First-principles data

Within PBE, CoFe in Pm-3m is found to have a total magnetic moment per atom of 2.22 Bohr magnetons per atom. When it is measured, the saturation moment per atom is 2.5 μB (ordered CsCl type, 298 K, atomically ordered, approximate value). Within PBEsol, a (001) slab of B20 manganese silicide (slab thickness = 4.5 Å) is found to have a total magnetic moment per atom of 1.07 Bohr magnetons per atom. The (110) surface of Ni2MnIn in Fm-3m (6.3 Å film) was studied in PBEsol, where its total magnetic moment per atom equals 1.07 Bohr magnetons per atom. A (010) slab of FeNiB2 in Amm2 (slab thickness = 4.4 Å) was studied in PBE, where its total magnetic moment per atom equals 0.44 Bohr magnetons per atom. Within PBE, a (001) slab of PtNi2 in Immm (slab thickness = 3.9 Å) is found to have a total magnetic moment per atom of 0.70 Bohr magnetons per atom. A (10-10) film of MnNbAs2 (~9 Å thick, outermost As replaced by Bi) was studied in PBEsol, where its total magnetic moment per atom equals 0.88 Bohr magnetons per atom. The (110) surface of L10 NiFe in P4/mmm (3.5 Å film) was studied in PBEsol, where its total magnetic moment per atom equals 1.80 Bohr magnetons per atom. α-dicobalt silicide was studied in LDA, where its total magnetic moment per atom equals 0.24 Bohr magnetons per atom. The (101) surface of L10 CoPt in P4/mmm (8.7 Å film) was studied in PBE, where its total magnetic moment per atom equals 1.14 Bohr magnetons per atom. Within PBEsol, Pr2InGe2 in P4/mbm is found to have a total magnetic moment per atom of 0.94 Bohr magnetons per atom. Within r2SCAN+rVV10, TiVO4 in P-42_1m is found to have a total magnetic moment per atom of 0.17 Bohr magnetons per atom. GdY5 in Amm2 was studied in r2SCAN, where its total magnetic moment per atom equals 1.84 Bohr magnetons per atom. Within PBEsol, a (110) film of NiPd (approximately 8 Å thick, {100} in cubic notation, with gold replacing the outermost nickel) is found to have a total magnetic moment per atom of 0.30 Bohr magnetons per atom. Within PBE, a (001) film of Ni2Cu3 (about 12 Å thick ({110} on the underlying cubic axes), with Rh for the outermost Cu) is found to have a total magnetic moment per atom of 0.22 Bohr magnetons per atom. FeNi3B2 in Fmm2 was studied in LDA (remark: not the ground state), where its total magnetic moment per atom equals 0.36 Bohr magnetons per atom. Within PBE, MnFeCo in I4mm is found to have a total magnetic moment per atom of 2.09 Bohr magnetons per atom. Within LDA, the (100) surface of rutile VO2 in P42/mnm (9.1 Å film) is found to have a total magnetic moment per atom of 0.33 Bohr magnetons per atom. Within PBE+rVV10L, VFeCoAl in F-43m is found to have a total magnetic moment per atom of 0.24 Bohr magnetons per atom. Within PBE, TiAl5 in P-62m is found to have a total magnetic moment per atom of 0.33 Bohr magnetons per atom. Within HSEsol, a (001) slab of monoclinic nickel tungsten oxide (slab thickness = 7.3 Å) (remark: not the ground state) is found to have a total magnetic moment per atom of 0.33 Bohr magnetons per atom. A (100) slab of tetragonal diiron arsenide in P4/nmm (slab thickness = 9.2 Å) was studied in PBE, where its total magnetic moment per atom equals 1.40 Bohr magnetons per atom. A (0001) slab of CoCu2 in P-3m1 (slab thickness = 12.7 Å) was studied in PBEsol, where its total magnetic moment per atom equals 0.53 Bohr magnetons per atom. A (11-20) slab of CoAgCu2 in P-6m2 (slab thickness = 6.5 Å) was studied in r2SCAN, where its total magnetic moment per atom equals 0.47 Bohr magnetons per atom. Ti2MoWFe8 in P3m1 was studied in r2SCAN, where its total magnetic moment per atom equals 1.25 Bohr magnetons per atom.